| compound | system | functional | magnitude of the imaginary frequency [cm-1] | W-Ge distance (additional bond between the two reactants) [Å] | W-Ge Mayer bond order (additional bond between the two reactants) | total Hirshfeld charge on the first reactant's atoms [e] |
|---|---|---|---|---|---|---|
| first-order saddle point on the gas-phase ligand-exchange pathway from WOCl$_4$ + GeH$_4$ to WH(O)Cl$_3$ + GeH$_3$Cl | singlet path | ωB97X-D3(BJ) | 206 | 3.20 | 0.17 | -0.13 |